DFT results

[PBEsol] PdNiGe2 (Pmn21), (100) surface, 7.0 Å film: vacuum work function = 4.61 eV
[PBEsol] Zr3Cd, (111) surface slab, roughly 8 Å in thickness, outermost Cd sites occupied by Tl: mean distance to the closest neighbouring atom = 3.039 Å, vertical height h between the lowest and highest atoms = 5.403 Å, substituent–host NN distance in the slab = 3.110 Å
[LDA] TiTaSi4 (F222), (110) surface, 8.3 Å thick film: mean density of states in a window of roughly ±0.2 eV centred on E_F = 0.560 states/eV per atom
[PBEsol] Mg3CdO4 (P-43m): average volume per atom = 12.9 A^3/atom
[PBE] BiVO4 (Pbcn), neutral vacant O site (2-fold site), supercell size: 48 atoms: mean outward displacement of first-shell atoms from the defect site = 0.145 Å, maximum atomic displacement in the host lattice = 1.007 Å
[PBEsol] GaBP2 (P3m1): formation enthalpy = -0.15 eV atom⁻¹
[PBE] CoCrS2Br2, neutral vacant Co site in a sheet, supercell size: 36 atoms (remark: doubtful): vacuum work function = 5.64 eV
[PBEsol] MnFe2Co2 (Immm), (001) surface, 6.1 Å film (remark: doubtful): mean distance to the closest neighbouring atom = 2.378 Å, vertical distance between the film's topmost and bottommost nuclei = 4.735 Å, smallest interatomic separation = 2.368 Å
[PBEsol] MgZnO2 (P4/mmm): mean high-frequency relative permittivity = 4.275, directionally averaged long-wavelength refractive index = 2.068
[PBE] A15 Ti3Ir, Ir-site Pt, site fraction 1/8: mean density of states in a window of roughly ±0.4 eV centred on E_F = 1.314 states/eV per atom
[PBEsol] InGaBi2 (P-4m2): average volume per atom = 27.3 A^3/atom
[PET-OMat-S (machine-learned potential)] GaVC2 (R3m): formation enthalpy = 0.41 eV atom⁻¹
[PBE] L10 PdAu: free-carrier plasma energy averaged over all directions = 6.576 eV, ω_p (basal plane) = 6.776 eV, Drude plasma energy ħω_p along the c axis = 6.156 eV, direction-averaged ρλ = 9.191 10⁻¹⁶ Ω m², basal-plane ρλ = 8.221 10⁻¹⁶ Ω m², c-axis resistivity–mean free path product = 12.03 10⁻¹⁶ Ω m²
[PET-OMat-S (machine-learned potential)] Ge3Si5 (Amm2), neutral vacant Ge site (next to 1 Ge and 3 Si), 32-atom host supercell, Ge-rich regime: formation enthalpy = 3.21 eV
[Tersoff (force field)] Si3Ge (P-4m2): highest Γ-point phonon frequency of the simulation cell = 518.0 cm⁻¹, alloy formation energy referenced to the Fd-3m phases of germanium and silicon = 5.782 meV atom⁻¹
[PBE+D3(BJ)] HfPt2Se5Te (Cm): average volume per atom = 22.7 A^3/atom
[SCAN] In5Ga3N8 (P-4): calculated bandgap = 0.32 eV
[r2SCAN] ZrNb3B8 (P6/mmm), neutral vacant B site (site 1 of 2), supercell size: 24 atoms: mean density of states in a window of roughly ±0.4 eV centred on E_F = 0.231 states/eV per atom
[HSE06] sinoite (Si2N2O), (010) surface, 5.5 Å thick film: calculated bandgap = 4.05 eV
[revPBE] HfTiN (Cmmm), (100) surface, 13.9 Å film: mean density of states in a window of roughly ±0.2 eV centred on E_F = 0.582 states/eV per atom
[optB86b-vdW] WTeSe (P63mc): average volume per atom = 22.9 A^3/atom
[PBEsol] TiMo (Cmmm): mean density of states in a window of roughly ±0.2 eV centred on E_F = 1.209 states/eV per atom, average Fermi velocity = 4.423 10⁵ m/s
[rigid-ion Morse (force field)] MgO (Fm-3m), (001) surface, 16.8 Å thick film: surface energy γ = 1.11 J/m^2 [lab value: surface energy = 1.2 J/m² ((001) face, extrapolated to 0 K)]
[PBEsol] Y2SSe2 (P-6m2), As substituting for S, under -1% of biaxial strain in the (0001) plane (on the ordered crystal's own axes), 1 in 7 (remark: doubtful): M_tot per cell = 0.331 Bohr magnetons, largest on-site spin moment = 0.101 Bohr magnetons
[Stillinger-Weber (force field)] Zn5Se2Te3 (R3m), (11-20) surface, 8.4 Å thick film: surface energy γ = 0.76 J/m^2
[PBEsol] AlSb, neutral vacant Al site in a sheet, 36-atom host supercell, Al-rich regime (remark: doubtful: a reported test of magnetic order or of stability may not show what is said of it): formation enthalpy = 0.01 eV
[PBEsol] C15 NbCr2 (Fd-3m) (remark: doubtful: the average over energy may be far from the value at the Fermi level itself, and can even change the other way): mean density of states in a window of roughly ±0.4 eV centred on E_F = 1.014 states/eV per atom
[WC] LiNbO3 (C2/c), (001) surface, 19.6 Å thick film: electron affinity χ = 3.12 eV [lab value: LiNbO3 (R3c): electron affinity = 1.5 eV]
[PBEsol] rutile VO2, (001) surface, 5.6 Å thick film: mean density of states in a window of roughly ±0.2 eV centred on E_F = 0.490 states/eV per atom, spin polarisation near the Fermi level = 94.93 %, largest on-site spin moment = 1.087 Bohr magnetons
[PBEsol] TaMo (R-3m), neutral Mo-on-Ta antisite (next to 2 Mo and 6 Ta), 32-atom host supercell, Ta-rich regime: formation enthalpy = -0.18 eV
[PBE] HfRu2IrO8 (P2/m), O-site N (next to 2 Ir and 1 Ru), 6.25% N doping: a-axis lattice constant = 4.633 Å, b lattice parameter = 3.166 Å, cell length c = 9.241 Å, mean distance between the dopant and its 3 nearest neighbours = 1.926 Å, relative change in mean atomic volume = 0.108 %
[PBEsol] Ba10InAl10Bi (Pmm2), Ba-site Y (next to 6 Al, 7 Ba, 2 Bi and 1 In), 10% Y doping: mean density of states in a window of roughly ±0.4 eV centred on E_F = 0.564 states/eV per atom